monoclinic CoAs2, As vacancy, site 4e at 0.16 0.13 0.83, in the growth that favours it most
functional: r2SCAN with HSE06 band edges
remark: further charges may be stable
defect formation energy at mid-gap: 2.40 eV

orthorhombic BaZnSnS4 [Fdd2], Sn vacancy, site 16b at 0.07 0.38 0.29, in the growth that favours it most
functional: r2SCAN+rVV10 with HSE06 band edges
remark: further charges may be stable
defect formation energy at mid-gap: 1.86 eV

hexagonal AgAlO2 [P6_3/mmc], Al vacancy, in equilibrium with the phases into which the crystal would decompose
functional: r2SCAN with HSE06 band edges
remark: further charges may be stable
defect formation energy at mid-gap: 4.64 eV

cubic CdZn7Se8 [F-43m], N substitutional on Se, site 16e at 0.87 0.87 0.87, in the growth that favours it most
functional: r2SCAN with HSE06 band edges
defect formation energy at mid-gap: 1.96 eV